Relaxed structures from a DFT study of S on Si's site next to interstitial Ni in Si (Fd-3m)

They can include metastable forms, forms that only their symmetry keeps from distorting, and reference structures, such as a clean host or a free molecule. Many lattices were held, and may come from another functional. Learned potentials proposed many of the starting structures, and made any amorphous part.

A supercell with the defect (1 Ni, 1 S and 63 Si atoms), relaxed in r2SCAN:
65
Lattice="10.8884 0 0 0 0 10.8885 0 -10.8885 0" pbc="T T T"
Si 6.143 -10.306 0.586
Si 6.183 -4.665 0.615
Si 0.752 -10.149 0.693
Si 3.471 -7.482 0.686
Si 8.845 -7.483 0.678
Si 0.705 -4.806 0.662
Si 3.412 -2.038 0.678
S 9.589 -1.569 1.419
Si 4.822 -8.905 2.024
Si 10.217 -8.833 2.039
Si 7.475 -6.092 1.995
Si 4.779 -3.406 2.019
Si 2.071 -0.673 2.047
Si 2.073 -6.144 2.057
Si 7.505 -0.646 2.126
Si 10.362 -3.513 2.188
Si 3.425 -10.217 3.406
Si 0.688 -7.494 3.414
Si 6.145 -7.485 3.366
Si 3.421 -4.756 3.403
Si 8.827 -4.801 3.429
Si 6.131 -2.071 3.405
Si 8.872 -10.162 3.454
Si 0.758 -2.039 3.466
Si 4.767 -6.151 4.734
Si 2.042 -8.864 4.772
Si 7.494 -8.791 4.784
Si 10.22 -6.148 4.796
Si 2.082 -3.413 4.798
Si 7.49 -3.416 4.78
Si 4.775 -0.681 4.758
Si 10.216 -0.684 4.774
Si 0.671 -10.224 6.148
Si 6.114 -10.186 6.091
Si 3.393 -7.485 6.119
Si 0.68 -4.759 6.14
Si 6.117 -4.799 6.111
Si 3.397 -2.038 6.128
Si 8.842 -2.041 6.127
Si 8.849 -7.488 6.202
Si 4.71 -3.445 7.421
Si 7.411 -0.703 7.432
Si 4.755 -8.843 7.471
Si 2.022 -6.14 7.492
Si 7.492 -6.087 7.532
Si 10.192 -3.404 7.496
Si 2.029 -0.678 7.5
Si 10.189 -8.914 7.558
Si 6.027 -2.079 8.747
Si 3.369 -10.179 8.836
Si 6.114 -7.481 8.837
Si 3.394 -4.786 8.844
Si 8.724 -10.317 8.894
Si 0.648 -7.481 8.864
Si 8.785 -4.656 8.908
Si 0.677 -2.074 8.864
Si 4.715 -0.701 10.126
Si 2.071 -8.785 10.213
Si 7.472 -8.836 10.205
Si 4.807 -6.089 10.212
Si 10.165 -6.091 10.192
Si 2.059 -3.412 10.216
Si 7.464 -3.15 10.19
Si 10.292 -0.65 10.242
Ni 8.106 -0.968 10.829

A supercell with the defect (1 Ni, 1 S and 63 Si atoms), relaxed in HSE06:
65
Lattice="10.8884 0 0 0 0 10.8885 0 -10.8885 0" pbc="T T T"
Si 6.142 -10.298 0.584
Si 6.181 -4.669 0.61
Si 0.751 -10.152 0.692
Si 3.468 -7.482 0.685
Si 8.845 -7.483 0.679
Si 0.7 -4.8 0.657
Si 3.413 -2.039 0.679
S 9.601 -1.544 1.434
Si 4.822 -8.904 2.024
Si 10.215 -8.836 2.037
Si 7.473 -6.091 1.993
Si 4.78 -3.41 2.017
Si 2.07 -0.675 2.046
Si 2.069 -6.142 2.054
Si 7.509 -0.648 2.127
Si 10.356 -3.5 2.184
Si 3.425 -10.217 3.406
Si 0.687 -7.494 3.412
Si 6.145 -7.485 3.368
Si 3.419 -4.758 3.401
Si 8.825 -4.796 3.426
Si 6.131 -2.074 3.404
Si 8.871 -10.163 3.456
Si 0.758 -2.039 3.469
Si 4.766 -6.151 4.733
Si 2.043 -8.863 4.771
Si 7.495 -8.792 4.785
Si 10.219 -6.145 4.791
Si 2.084 -3.413 4.799
Si 7.489 -3.415 4.781
Si 4.776 -0.681 4.757
Si 10.216 -0.684 4.775
Si 0.671 -10.223 6.148
Si 6.116 -10.189 6.094
Si 3.393 -7.486 6.119
Si 0.678 -4.759 6.138
Si 6.114 -4.798 6.11
Si 3.397 -2.037 6.129
Si 8.842 -2.041 6.13
Si 8.85 -7.487 6.198
Si 4.71 -3.444 7.422
Si 7.411 -0.707 7.441
Si 4.755 -8.845 7.471
Si 2.02 -6.141 7.489
Si 7.49 -6.089 7.525
Si 10.188 -3.409 7.497
Si 2.028 -0.679 7.501
Si 10.192 -8.91 7.555
Si 3.371 -10.183 8.837
Si 6.111 -7.48 8.835
Si 3.392 -4.788 8.842
Si 6.033 -2.091 8.756
Si 8.729 -10.308 8.889
Si 0.649 -7.481 8.866
Si 8.778 -4.663 8.905
Si 0.674 -2.077 8.864
Si 4.722 -0.705 10.128
Si 2.072 -8.787 10.213
Si 7.473 -8.833 10.201
Si 4.803 -6.09 10.21
Si 10.163 -6.092 10.19
Si 2.06 -3.411 10.213
Si 7.476 -3.156 10.2
Si 10.29 -0.652 10.244
Ni 8.119 -0.966 10.846

A supercell with the defect (1 Ni, 1 S and 63 Si atoms), relaxed in PBEsol:
65
Lattice="10.8884 0 0 0 0 10.8885 0 -10.8885 0" pbc="T T T"
Si 6.143 -10.319 0.579
Si 6.2 -4.652 0.604
Si 0.757 -10.15 0.687
Si 3.483 -7.476 0.691
Si 8.846 -7.483 0.679
Si 0.707 -4.812 0.657
Si 3.414 -2.038 0.677
S 9.608 -1.536 1.437
Si 4.83 -8.914 2.021
Si 10.216 -8.84 2.033
Si 7.473 -6.089 1.989
Si 4.779 -3.414 2.013
Si 2.071 -0.673 2.044
Si 2.073 -6.147 2.061
Si 7.49 -0.65 2.137
Si 10.358 -3.518 2.182
Si 3.425 -10.218 3.405
Si 0.686 -7.502 3.412
Si 6.146 -7.486 3.36
Si 3.419 -4.755 3.404
Si 8.824 -4.806 3.431
Si 6.121 -2.082 3.408
Si 8.871 -10.161 3.454
Si 0.753 -2.036 3.456
Si 4.765 -6.157 4.729
Si 2.04 -8.868 4.773
Si 7.497 -8.78 4.787
Si 10.22 -6.155 4.796
Si 2.08 -3.408 4.797
Si 7.489 -3.419 4.784
Si 4.773 -0.682 4.758
Si 10.213 -0.684 4.768
Si 0.666 -10.228 6.148
Si 6.115 -10.185 6.084
Si 3.391 -7.486 6.118
Si 0.68 -4.762 6.134
Si 6.116 -4.809 6.109
Si 3.395 -2.033 6.134
Si 8.842 -2.041 6.125
Si 8.853 -7.485 6.218
Si 4.708 -3.455 7.415
Si 7.404 -0.707 7.427
Si 4.755 -8.845 7.467
Si 2.019 -6.143 7.49
Si 7.493 -6.078 7.545
Si 10.189 -3.411 7.49
Si 2.025 -0.676 7.505
Si 10.185 -8.927 7.569
Si 6.026 -2.084 8.746
Si 3.362 -10.171 8.836
Si 6.117 -7.489 8.835
Si 3.396 -4.794 8.844
Si 8.715 -10.332 8.898
Si 0.643 -7.481 8.863
Si 8.779 -4.637 8.923
Si 0.677 -2.086 8.859
Si 4.71 -0.702 10.117
Si 2.074 -8.77 10.217
Si 7.476 -8.84 10.21
Si 4.821 -6.085 10.21
Si 10.159 -6.088 10.187
Si 2.063 -3.415 10.215
Si 7.488 -3.101 10.216
Si 10.297 -0.659 10.237
Ni 8.108 -0.923 10.838

A supercell with the defect (1 Ni, 1 S and 63 Si atoms), relaxed in RPBE:
65
Lattice="10.8884 0 0 0 0 10.8885 0 -10.8885 0" pbc="T T T"
Si 6.128 -10.299 0.593
Si 6.189 -4.665 0.613
Si 0.752 -10.152 0.688
Si 3.471 -7.477 0.689
Si 8.846 -7.484 0.679
Si 0.707 -4.81 0.658
Si 3.413 -2.039 0.68
S 9.601 -1.55 1.434
Si 4.818 -8.899 2.027
Si 10.216 -8.838 2.035
Si 7.473 -6.094 1.994
Si 4.778 -3.412 2.018
Si 2.069 -0.674 2.044
Si 2.07 -6.145 2.059
Si 7.484 -0.645 2.133
Si 10.363 -3.522 2.188
Si 3.423 -10.217 3.405
Si 0.686 -7.499 3.413
Si 6.145 -7.483 3.368
Si 3.419 -4.757 3.404
Si 8.825 -4.805 3.43
Si 6.124 -2.079 3.41
Si 8.869 -10.162 3.452
Si 0.755 -2.037 3.461
Si 4.766 -6.152 4.736
Si 2.042 -8.866 4.773
Si 7.495 -8.787 4.786
Si 10.221 -6.15 4.794
Si 2.082 -3.411 4.799
Si 7.49 -3.419 4.783
Si 4.773 -0.682 4.759
Si 10.214 -0.684 4.769
Si 0.669 -10.225 6.145
Si 6.115 -10.187 6.089
Si 3.393 -7.486 6.12
Si 0.681 -4.76 6.137
Si 6.117 -4.802 6.114
Si 3.397 -2.034 6.132
Si 8.843 -2.04 6.126
Si 8.851 -7.483 6.205
Si 4.714 -3.444 7.423
Si 7.413 -0.703 7.432
Si 4.756 -8.846 7.47
Si 2.025 -6.139 7.491
Si 7.492 -6.086 7.539
Si 10.191 -3.409 7.492
Si 2.026 -0.678 7.502
Si 10.195 -8.909 7.554
Si 3.367 -10.179 8.836
Si 6.117 -7.489 8.839
Si 3.4 -4.789 8.845
Si 6.039 -2.08 8.758
Si 8.736 -10.307 8.878
Si 0.651 -7.479 8.864
Si 8.785 -4.653 8.913
Si 0.679 -2.083 8.86
Si 4.715 -0.702 10.127
Si 2.073 -8.781 10.214
Si 7.478 -8.843 10.21
Si 4.814 -6.091 10.213
Si 10.164 -6.092 10.189
Si 2.063 -3.415 10.216
Si 7.481 -3.147 10.208
Si 10.295 -0.652 10.228
Ni 8.08 -0.937 10.808
